{"compound": "gaseous NHCl", "system": "name: chlorohydridonitrogen", "method": "CCSD(T)//ωB97X-D3(BJ)", "remark": "not checked against measurements; a ground state's spin is unsure", "adiabatic ionization energy (AIE) [eV]": 10.52}
{"compound": "encounter complex of CoCl₂ and HCl en route to the oxidative-addition product CoHCl₃ in the gas phase", "system": "spin-3/2 state", "method": "ωB97X-D3(BJ)", "entropy relative to the separated reactants at 298 K and 1 bar [J/(mol K)]": -100.1, "total Hirshfeld charge of the reactant 1 fragment [e]": -0.21, "α minus β electron population on the first reactant's atoms": 2.94}
{"compound": "polar o-HfO₂ with 6.25% of the cations replaced by Y and 1.56% of the O sites left vacant as compensation", "system": "(001) film, biaxial strain ε = -1%, one quasi-random cation arrangement in a Hf₃₀Y₂O₆₃ cell", "method": "r²SCAN+rVV10", "density (ρ) [g/cm3]": 10.274, "effective polar phonon frequency [cm-1]": 315}
{"compound": "gas-phase reaction MoI4 + NH3 → MoI3(NH2) + HI", "method": "r²SCAN-D4//PBE0-D3(BJ)", "remark": "not checked against measurements; the saddle lies below the separated products; the barrier from the reactants' complex may be much higher", "ΔH^‡ at 298 K for one step, referenced to isolated reactants [kJ/mol]": 58.7}
{"compound": "magnesium- and zirconium-codoped wurtzite AlN, with 8.33% and 8.33% of cation sites occupied, respectively", "system": "(0001) film, biaxial strain ε = -2%, one quasi-random cation arrangement in an Al₄₀Mg₄Zr₄N₄₈ cell", "method": "r2SCAN", "remark": "the same calculation in r2SCAN+rVV10 missed its lab check", "ion-clamped dielectric constant perpendicular to c": 4.53, "electronic dielectric constant along [0001]": 4.79}
{"compound": "initially bare Ru(0001), after adsorbing 11.9 O per nm²", "system": "0.76 nm² cell", "method": "r²SCAN+rVV10", "N_broken (back bonds, per cell)": 0.0}
{"compound": "Rh(111) under a methylated silica monolayer that faces it with 4 hydroxyl groups per Si8O12 cell", "system": "low-k dielectric model", "method": "r²SCAN+rVV10", "remark": "an idealized interface", "minimum Rh–H interatomic distance [Å]": 2.35, "minimum Rh–O interatomic distance [Å]": 2.27, "minimum Rh–Si interatomic distance [Å]": 3.69, "work function including the monolayer's own dipole [eV]": 3.47, "Bader charge of the monolayer per cell [e]": -0.13}
{"compound": "oxidation of the Ge–Si bond in the SiGe cluster model Ge(SiH₃)(OH)₂-SiH₃ by HO₂⁻ in water", "system": "1 further explicit water, etchant at 1 mol/L, multistep oxidation", "method": "ωB97M-V/SMD//B3LYP-D4", "remark": "this method missed its lab check; the change with temperature is unreliable; with so few waters the separated reactants lie too high, so the etchant seems too reactive; ωB97M-V's barriers for Ge and SiGe are far above those from measured etch rates", "Gibbs free energy barrier at 80 °C (largest rise from the reactants or any preceding minimum) [kJ/mol]": 37.1, "decadic logarithm of the Eyring–Polanyi rate per bond in s⁻¹ at 80 °C with etchant at 1 mol dm⁻³": 7.4}
{"compound": "monoclinic HfO₂", "space_group": "P2₁/c, no. 14", "system": "In(Hf)-v(O) pair, charge +1, on the O site with 3 Hf at 2.04 to 2.14 Å, atom: Hf with 6 O at 2.02 to 2.15 Å, 2.3 Å from the defect", "method": "HSE06 ΔSCF on r²SCAN geometries", "remark": "such values missed their lab check, which had only other elements; the frozen core may make Hf's shifts 10 to 20% too large", "Hf 4f core-level shift relative to the perfect crystal [eV]": 0.44}
{"compound": "InCl₂⁺ + SiH₃O + 2e⁻ channel in electron ionization of gas-phase InCl₂(OSiH₃)", "method": "ωB97M-V//ωB97X-D3(BJ)", "remark": "not checked against measurements", "thermodynamic energy threshold E_thr at 0 K [eV]": 11.74}
{"compound": "a-Si₃N₄ (4.3 NH₂/nm², 4.3 NH/nm²) after the reaction N-H* + MoOF₄ → N-MoOF₃* + HF", "system": "reaction MoOF3* + H2 → MoHF3(OH)*, 10 Pa gas pressure, 1.16 nm² cell", "method": "transition-state theory on HSE06-D3(BJ)//r²SCAN+rVV10", "remark": "not checked against measurements; its edge-sharing tetrahedra may be unusually reactive; one patch of a glass that a learned potential made; the product can fall back, so it assumes a further step that takes 1 s; the slab has a lower form; with estimated vibrations", "log10 of the net rate per site in s⁻¹ at 150 °C, ignoring competing reactions": -25.2, "log10 of the net rate per site in s⁻¹ at 250 °C, ignoring competing reactions": -22.3, "log10 of the net rate per site in s⁻¹ at 350 °C, ignoring competing reactions": -20.4, "log10 of the net rate per site in s⁻¹ at 450 °C, ignoring competing reactions": -19.0}
{"compound": "sinoite (Si₂N₂O)", "system": "v(O)-v(Si) pair, charge -2, atom: N with 2 Si at 1.62 Å, 1.9 Å from the defect", "method": "r²SCAN ΔSCF", "remark": "such values missed their lab check", "N 1s core-level shift relative to the perfect crystal [eV]": -4.16, "initial-state term of ΔE_B(N 1s) (defective minus perfect crystal) [eV]": -3.91, "final-state term of the N 1s CLS (referenced to the defect-free bulk) [eV]": -0.25}
{"compound": "gas-phase abstraction pathway from SiH₂Cl₂ + SiH₃ to SiH₂Cl + SiH₃Cl", "method": "r²SCAN-D4//ωB97X-D3(BJ)", "remark": "the same calculation in ωB97M-V missed its lab check on activation energies", "enthalpy of activation at 298 K (doublet pathway, from separated reactants) [kJ/mol]": 60.3}
{"compound": "non-crystalline Al₂O₃ with 7.2 surface OH groups per square nanometer", "system": "reaction [C5H7O2]* + Ru(tmm)(CO)3 → [C5H7O2]Ru(tmm)(CO)2* + CO (Ru(tmm)(CO)3 = tricarbonyl(trimethylenemethane)ruthenium) at a full inhibitor layer of acetylacetone (enol) (bound by Hacac + OH* → C5H7O2* + H2O; 3.6 per nm²), 10 Pa gas pressure, 1.11 nm² cell", "method": "transition-state theory on HSE06-D3(BJ)//r²SCAN+rVV10", "remark": "not checked against measurements; an unconfirmed saddle; one patch of a glass that a learned potential made; the slab has a lower form; with estimated vibrations", "log10 of the net rate per site in s⁻¹ at 150 °C, ignoring competing reactions": -17.6, "log10 of the net rate per site in s⁻¹ at 250 °C, ignoring competing reactions": -14.5, "log10 of the net rate per site in s⁻¹ at 350 °C, ignoring competing reactions": -12.4}
{"compound": "dissociative (e,2e) reaction of gas-phase RuH₄ leading to atomic H and rearranged RuH₃⁺", "method": "B2GP-PLYP-D3(BJ)//ωB97X-D3(BJ)", "remark": "not checked against measurements", "thermodynamic energy threshold E_thr at 0 K [eV]": 10.67}
{"compound": "third intermediate in the aqueous cleavage of the Al-O bond of Al(OH)2(H2O)-OSi(OH)3 (a cluster model of a silicate of Al) by H2O2 (keeping its O-O bond)", "system": "3 further explicit waters, etchant at 1 mol/L, a path on which the metal first binds the new group; at this point: with the bond whole and a new group other than water on the metal", "method": "B3LYP-D4/C-PCM", "internuclear distance of the scissile Al–O bond to the leaving group [Å]": 1.980}